{"compound": "perovskite-structured SrTiO₃", "system": "(110) film clamped to the lattice of SrNbO3, space group Cc, pseudocubic axes a ≤ b, single domain at 0 K and fixed strain", "method": "LDA", "remark": "the same calculation in r2SCAN+rVV10 missed its lab check; the cell is polar, so this may be a frozen ferroelectric's response; its symmetry isn't settled; omits the quantum motion that keeps real SrTiO3 non-polar", "average static permittivity ⟨εs⟩": 105, "static out-of-plane permittivity": 96.6, "total (electronic + ionic) dielectric constant along a": 121, "static relative permittivity along the b axis": 121, "c-axis static κ": 70.8}
{"compound": "Be-doped m-Hf₀.₅Zr₀.₅O₂ (P21/c), 3.12 cat% Be, with 1.56% compensating O vacancies", "system": "clamped to the polar phase's (001) plane at -2% biaxial strain, in its own lowest orientation, one quasi-random Zr16Hf15BeO63 cell", "method": "PBEsol", "remark": "not checked against measurements", "average low-frequency dielectric constant at constant strain": 18.3, "static permittivity normal to the film at fixed strain, with its long axis along the film's normal and its twofold axis in the film's plane": 15.7, "average high-frequency dielectric constant ε∞": 5.09, "smallest principal static relative permittivity, strain-clamped": 15.5, "median principal value of the static relative permittivity tensor, constant strain": 19.5, "highest principal static k value at fixed strain": 19.9}
{"compound": "tetragonal (P42/nmc) Hf0.5Zr0.5O2 with Ga on 12.5% of the cation sites and compensating vacancies on 3.12% of the O sites", "system": "clamped to the polar phase's (001) plane at 0% biaxial strain, in its own lowest orientation, one quasi-random Hf14Zr14Ga4O62 cell", "method": "r2SCAN", "remark": "the same calculation in r2SCAN+rVV10 missed its lab check; the tetragonal cell is distorted, and is tetragonal only on average", "average low-frequency dielectric constant at constant strain": 26.4, "out-of-plane static permittivity at fixed strain, fourfold axis in plane": 28.3, "smallest principal static relative permittivity, strain-clamped": 19.9, "median principal value of the static relative permittivity tensor, constant strain": 27.8, "highest principal static k value at fixed strain": 31.4}
{"compound": "Pca2₁ HfO₂ with 6.25% Ti on the cation sites", "system": "(111) film at -3% biaxial strain, one quasi-random Hf30Ti2O64 cell", "method": "PBEsol", "remark": "not checked against measurements", "average low-frequency dielectric constant at constant strain": 22.3, "ε⊥ (static, normal to the film plane, fixed strain)": 24.8, "average high-frequency dielectric constant ε∞": 5.32, "static dielectric constant along the long a axis at fixed strain": 19.9, "ε22^S (static)": 24.2, "ε33^S (static, polar axis c)": 22.8}